IrHf₄As (P4/mcc) / r2SCAN meta-GGA / quadrupole coupling size (As): 120 MHz / highest NQR line (As): 59.9 MHz
OsKOCl₄ (C2/m) / r²SCAN+rVV10 / hole mass (along b): 0.31 m_e / hole mass (at 3° from a): 17 m_e
C₁₀H₁₁Cl₄CuN₃ (P1̄) / r²SCAN+rVV10 / formation energy: -0.24 eV per atom
ZnCa₂AsP (Cmc2₁) / r2SCAN meta-GGA / elastic constant (C44): 30.2 GPa / elastic constant (C55): 45.1 GPa / elastic constant (C66): 43.3 GPa
OsZr₆Cl₁₅ (Im3̄m) / r²SCAN+rVV10 / formation energy: -1.99 eV per atom
ZnCu₂K₃F₉ (C2) / r²SCAN+U / nearest neighbours (Cu–F): 1.89 Å / nearest neighbours (Zn–F): 1.97 Å / nearest neighbours (K–F): 2.71 Å
LaMgZn17 (R3m) / r2SCAN meta-GGA / reflectance (450 nm): 75 % / reflectance (550 nm): 74 % / reflectance (633 nm): 72 % / reflectance (650 nm): 72 %
Pt2AuGe4 (R-3m) / r2SCAN meta-GGA / electrons per atom (filled shells, Ge 4p): 2.6 / band centre from the Fermi level (filled shells, Ge 4p): -4.09 eV